{"formula": "vanadium tetraphosphide", "sg": "C2/c, no. 15", "xc": "r2SCAN", "theoretical density [g/cm^3]": 3.51, "crystal binding energy relative to isolated atoms [eV per atom]": 4.09}
{"formula": "Mn3Fe9Co", "sg": "P1", "xc": "r2SCAN", "theoretical density [g/cm^3]": 7.70, "formation energy with respect to competing phases [meV atom⁻¹]": 103, "crystal binding energy relative to isolated atoms [eV per atom]": 4.29, "density of states at the Fermi energy [per eV per atom]": 0.64}
{"formula": "CsBaNbSe4", "sg": "P21/m", "xc": "r2SCAN+rVV10", "theoretical density [g/cm^3]": 4.62, "formation energy with respect to competing phases [meV atom⁻¹]": -27, "crystal binding energy relative to isolated atoms [eV per atom]": 4.49}
{"formula": "N₄Sc₃Ti", "sg": "R-3m, no. 166", "xc": "r2SCAN+rVV10", "theoretical density [g/cm^3]": 4.61, "formation energy with respect to competing phases [meV atom⁻¹]": 4, "crystal binding energy relative to isolated atoms [eV per atom]": 6.79, "density of states at the Fermi energy [per eV per atom]": 0.17}
{"formula": "Co₂PbZr₂", "sg": "P4/mbm, no. 127", "xc": "r2SCAN", "theoretical density [g/cm^3]": 9.41, "formation energy with respect to competing phases [meV atom⁻¹]": 37, "crystal binding energy relative to isolated atoms [eV per atom]": 4.99, "density of states at the Fermi energy [per eV per atom]": 0.27}
{"formula": "UPtGe", "sg": "Pnma", "xc": "r2SCAN", "theoretical density [g/cm^3]": 13.94, "formation energy with respect to competing phases [meV atom⁻¹]": -95, "crystal binding energy relative to isolated atoms [eV per atom]": 5.87, "density of states at the Fermi energy [per eV per atom]": 0.56}
{"formula": "Fe₁₅LiTi₁₆", "sg": "Fm-3m, no. 225", "xc": "r2SCAN", "theoretical density [g/cm^3]": 6.56, "formation energy with respect to competing phases [meV atom⁻¹]": 24, "crystal binding energy relative to isolated atoms [eV per atom]": 4.77, "density of states at the Fermi energy [per eV per atom]": 0.19}
{"formula": "BiSc3Te2", "sg": "Immm", "xc": "r2SCAN", "theoretical density [g/cm^3]": 6.37, "formation energy with respect to competing phases [meV atom⁻¹]": 53, "crystal binding energy relative to isolated atoms [eV per atom]": 4.29, "density of states at the Fermi energy [per eV per atom]": 0.64}